## Na2Zn2GeSn (space group P-6m2)
HSE06 results
ΔHf: -0.04 eV per atom